Within r2SCAN+U, Cu2As2O7 (copper diarsenate) (C2/m, monoclinic) is found to have a calculated density of 4.79 g/cm3 and a decomposition energy (negative if stable) of 15 meV per atom. When Cu2As2O7 (monoclinic) is measured, the density is 4.67 g/cm³.
K2Nd2Sb2O (I4/mmm, tetragonal) was studied in r2SCAN meta-GGA, where its calculated density equals 4.66 g/cm3, its decomposition energy (negative if stable) equals 53 meV per atom and its D(EF) equals 0.13 per eV per atom.
Rb3AgO(NO3)F (P-6, hexagonal) was studied in r2SCAN meta-GGA, where its calculated density equals 3.69 g/cm3, its decomposition energy (negative if stable) equals 88 meV per atom and its cohesive energy per atom equals 3.47 eV/atom.
LaYb2N3 (R-3m, rhombohedral) was studied in r2SCAN meta-GGA, where its calculated density equals 9.79 g/cm3, its decomposition energy (negative if stable) equals 46 meV per atom, its cohesive energy per atom equals 5.23 eV/atom and its D(EF) equals 0.27 per eV per atom.
Ti2CrSn4 (P-1, triclinic) (treated as non-magnetic) was studied in r2SCAN meta-GGA, where its calculated density equals 7.21 g/cm3, its cohesive energy per atom equals 3.78 eV/atom and its D(EF) equals 0.634 per eV per atom.
Within r2SCAN meta-GGA, SbAs (P2/m) is found to have a calculated density of 5.85 g/cm3, a decomposition energy (negative if stable) of 16 meV per atom, a cohesive energy per atom of 2.69 eV/atom and a D(EF) of 0.11 per eV per atom. Experiment gives SbAs (allemontite, R-3m) a density of 6 g/cm³.
Within r2SCAN+rVV10, NdAlBi2 (P3, trigonal) is found to have a calculated density of 8.12 g/cm3, a decomposition energy (negative if stable) of 54 meV per atom and a D(EF) of 0.27 per eV per atom.
Within r2SCAN+U, Ga2CrO5 (C2/m, monoclinic) is found to have a calculated density of 5.71 g/cm3, a decomposition energy (negative if stable) of 62 meV per atom and a D(EF) of 0.16 per eV per atom.
LuTaRu4Sn2 (P4/mmm, tetragonal) was studied in r2SCAN meta-GGA, where its calculated density equals 12.57 g/cm3, its decomposition energy (negative if stable) equals 65 meV per atom, its cohesive energy per atom equals 5.97 eV/atom and its D(EF) equals 0.07 per eV per atom.
Within r2SCAN meta-GGA, Mg6ZnFe17O31N (P1, triclinic) is found to have a calculated density of 4.75 g/cm3, a decomposition energy (negative if stable) of 12 meV per atom and a cohesive energy per atom of 5.20 eV/atom.
Within r2SCAN meta-GGA, Y2Fe3CoSi4 (P-4m2, tetragonal) is found to have a calculated density of 5.67 g/cm3, a decomposition energy (negative if stable) of 23 meV per atom, a cohesive energy per atom of 5.16 eV/atom and a D(EF) of 0.49 per eV per atom.
Within r2SCAN+rVV10, RhSb2 (rhodium diantimonide) (Pnnm, orthorhombic) is found to have a calculated density of 8.73 g/cm3, a cohesive energy per atom of 4.29 eV/atom and a D(EF) of 0.221 per eV per atom. Experimentally, RhSb2 (P21/c) has a density of 8.85 g/cm³.
Within r2SCAN+rVV10, AgBi2Te4 (C2/m, monoclinic) is found to have a calculated density of 7.72 g/cm3, a decomposition energy (negative if stable) of 59 meV per atom, a cohesive energy per atom of 2.76 eV/atom and a D(EF) of 0.65 per eV per atom.
Within r2SCAN meta-GGA, ordered NiGe0.75Si0.25 (P2_1/m, monoclinic) is found to have a calculated density of 7.71 g/cm3, a decomposition energy (negative if stable) of 21 meV per atom, a cohesive energy per atom of 4.67 eV/atom and a D(EF) of 0.27 per eV per atom.
Within r2SCAN meta-GGA, FeCoPt2 (P4/mmm, tetragonal) is found to have a calculated density of 15.36 g/cm3, a decomposition energy (negative if stable) of -27 meV per atom, a cohesive energy per atom of 5.48 eV/atom and a D(EF) of 0.42 per eV per atom.
GeTaWS7 (Pmc2_1, orthorhombic) was studied in r2SCAN+rVV10, where its calculated density equals 5.64 g/cm3, its decomposition energy (negative if stable) equals 254 meV per atom, its cohesive energy per atom equals 4.76 eV/atom and its D(EF) equals 0.32 per eV per atom.